DFT results

## V4C2PS (P-6m2), (11-20) surface, 6.1 Å film
PBEsol results
WF: 5.0 eV

## tetragonal Hf2ZnIn (P4/mmm, no. 123), (110) facet, slab thickness = 10.7 Å
MS-PBEl results
WF: 3.9 eV